{"compound": "WCl6 adsorbed on the clean Ir(111) surface", "system": "coverage 0.98 per nm², intact", "method": "rev-vdW-DF2", "remark": "at best metastable, as a reacted form is lower in r2SCAN+rVV10", "shortest bond from adsorbate W to surface Ir [Å]": 2.35}